Simulation summary

DFT (r2SCAN) predicts that an O atom (bonded to 1 In and 3 Zn; 2.78 Å from the defect) at an O vacancy (charge +2; the missing O was bonded to 1 In and 3 Zn; nearest metals Zn at 1.8 Å, Zn at 2.0 Å, Zn at 2.2 Å, In at 2.4 Å and Ga at 3.5 Å) in non-crystalline In–Ga–Zn oxide with [In]:[Ga]:[Zn] = 1:1:4 (remark: such values missed their lab check; a learned potential made the glass) has a ¹⁷O C_Q of 3.67 MHz and an asymmetry parameter of the nuclear quadrupole interaction of 0.73.